Computed values

HISS gives a Lu-on-Y substitution in orthorhombic Y₂CoIn₈ (No. 65) (1 out of 6) an electronic density of states near the Fermi level (within about 0.4 eV) of 0.311 states/eV per atom.